First-principles data

LaLuSbBi (R3m) by MACE-MPA-0 (machine-learned potential) => lowest optical phonon at the zone centre (negative if imaginary) 90.30 cm⁻¹